Calculated properties

According to MACE-MPA-0 (machine-learned potential), a neutral O-site vacancy (site 2 of 4) in Sn<sub>3</sub>HfO<sub>8</sub> in P2/m (24-atom supercell, referenced to the pure elements) has a ΔE<sub>f</sub> of 4.2 eV.
At the PET-MAD-S 1.6 (machine-learned potential) level, a neutral Ta interstitial in WTaS3Se in P3m1 (24-atom cell, from the pure elements) (remark: doubtful: it includes the strain energy of another functional's geometry) shows a ΔE<sub>f</sub> of -0.8 eV.
According to PBE+D3(BJ), a neutral In self-interstitial in indium(III) antimonide (InSb) (antimony-rich, 32 atoms/cell) (remark: doubtful) has a ΔE<sub>f</sub> of 1.3 eV.
At the PBE+D3(BJ) level, neutral antisite S on the Cd sublattice (site 3 of 3) in Zn<sub>2</sub>Cd<sub>3</sub>MgS<sub>6</sub> in P1 (24-atom supercell, referenced to the pure elements) (remark: doubtful: it includes the strain energy of another functional's geometry) shows a ΔE<sub>f</sub> of 3.3 eV.
According to r²SCAN, a neutral Si-site vacancy (site 5 of 5) in NiCo<sub>4</sub>Si<sub>10</sub> in P-1 (30-atom supercell, referenced to the pure elements) (remark: doubtful: it includes the strain energy of another functional's geometry) has a ΔE<sub>f</sub> of 2.5 eV.
At the PBE+D3(BJ) level, the neutral O interstitial in platinum ditelluride (PtTe<sub>2</sub>) in P-3m1 (platinum-rich, 27 atoms/cell) shows a ΔE<sub>f</sub> of 0.0 eV.
At the SCAN level, a neutral Ge-site vacancy (site 2 of 2) in Si<sub>3</sub>CGe<sub>2</sub> in P3m1 (24-atom supercell, referenced to the pure elements) (remark: doubtful: it includes the strain energy of another functional's geometry) shows a ΔE<sub>f</sub> of 2.3 eV.
According to r²SCAN, neutral In on the Ga site in ordered In₀.₅Ga₀.₂₅Al₀.₂₅N in P3m1, no. 156 (32-atom cell, from the pure elements) (remark: doubtful: it includes the strain energy of another functional's geometry) has a ΔE<sub>f</sub> of 0.9 eV.
At the GGA-PBE level, a neutral O-site vacancy (site 3 of 8) in Zn<sub>7</sub>MgO<sub>8</sub> in Pm (32-atom supercell, referenced to the pure elements) shows a ΔE<sub>f</sub> of 3.8 eV.
At the vdW-DF-cx level, neutral antisite Br on the Pb sublattice (next to 3 Br and 3 I) in Pb<sub>2</sub>BrI<sub>3</sub> in P3m1 (24-atom supercell, referenced to the pure elements) (remark: doubtful: it includes the strain energy of another functional's geometry) shows a ΔE<sub>f</sub> of 2.6 eV.
At the GGA-PBEsol level, a neutral Sn-site vacancy in SnSi<sub>3</sub>Ge<sub>4</sub> in R3m (32-atom supercell, referenced to the pure elements) shows a ΔE<sub>f</sub> of 1.6 eV.
According to PET-OMAD-S (machine-learned potential), neutral antisite Ga on the Al sublattice in AlGaInP<sub>3</sub> in P3m1 (24-atom supercell, referenced to the pure elements) has a ΔE<sub>f</sub> of 0.4 eV.
According to GGA-PBE, neutral antisite Ga on the P sublattice in GaInPAs in I2<sub>1</sub>2<sub>1</sub>2<sub>1</sub> (32-atom supercell, referenced to the pure elements) has a ΔE<sub>f</sub> of 1.7 eV.
According to MACE-MPA-0 (machine-learned potential), a neutral Si vacancy (site 8 of 8) in GeSi2 in P3m1 (36-atom cell, Ge-rich) (remark: doubtful) has a ΔE<sub>f</sub> of 3.0 eV.
At the GGA-PBEsol level, a neutral Ga vacancy (site 4 of 4) in Ga2AlN3 in Cm (24-atom cell, from the pure elements) shows a ΔE<sub>f</sub> of 7.5 eV.
According to GGA-PBEsol, a neutral Ag-site vacancy in Ag<sub>3</sub>Li in P6<sub>3</sub>/mmc (silver-rich, 24 atoms/cell) has a ΔE<sub>f</sub> of 0.9 eV.
According to GGA-PBEsol, neutral antisite Ge on the Si sublattice (site 1 of 6) in Si<sub>2</sub>CGe in P3m1 (36-atom supercell, referenced to the pure elements) has a ΔE<sub>f</sub> of 0.3 eV.
At the PET-OMAD-S (machine-learned potential) level, a neutral N vacancy (next to 6 Nb) in TaNb3N4 in P-6m2 (32-atom cell, from the pure elements) shows a ΔE<sub>f</sub> of 2.3 eV.
According to GGA-PBE, a neutral C-site vacancy in GeSi<sub>4</sub>C in P3m1 (24-atom supercell, referenced to the pure elements) has a ΔE<sub>f</sub> of -1.4 eV.
According to r²SCAN, a neutral Cu vacancy (14-fold site) in MgCu in P4mm (24-atom cell, Cu-rich) (remark: doubtful: it includes the strain energy of another functional's geometry) has a ΔE<sub>f</sub> of 0.9 eV.
At the GGA-PBE level, a neutral O-site vacancy (next to 6 Mg) in FeCdMg<sub>6</sub>O<sub>8</sub> in P4/mmm (32-atom supercell, referenced to the pure elements) shows a ΔE<sub>f</sub> of 6.5 eV.
At the SevenNet-0 (machine-learned potential) level, neutral antisite Os on the Nb sublattice in A15 OsNb<sub>3</sub> (niobium-rich, 32 atoms/cell) shows a ΔE<sub>f</sub> of 1.2 eV.
At the DFT-LDA level, a neutral O-site vacancy (site 3 of 4) in ZnMg<sub>2</sub>O<sub>3</sub> in P-3m1 (48-atom supercell, referenced to the pure elements) shows a ΔE<sub>f</sub> of 7.5 eV.
According to MS2, a neutral Se interstitial in Na3AlGeSe in Cc (24-atom cell, from the pure elements) (remark: doubtful: it includes the strain energy of another functional's geometry) has a ΔE<sub>f</sub> of -1.5 eV.